First-principles data

Ni3Fe3B2 (space group P2_1) / DFT-r2SCAN / states at the Fermi level per eV per atom of its element (Fe 3d): 0.65 / states at the Fermi level per eV per atom of its element (Ni 3d): 0.57 / states at the Fermi level per eV per atom of its element (B 2p): 0.21